## LuCoH₃ in Cmcm, no. 63
r2SCAN results
a: 3.543 angstrom
lattice parameter b: 10.79 angstrom
cell length c: 4.422 angstrom
mass density: 9.309 g/cm³
mean nearest-neighbor separation: 1.721 angstrom
shortest interatomic contact: 1.547 angstrom

## (100) MgAgCu₂ surface in I4̄m2, no. 119, thickness t = 9.6 Å
LDA results
remark: doubtful: it includes the strain energy of another functional's geometry
surface formation energy: 1.44 J m⁻²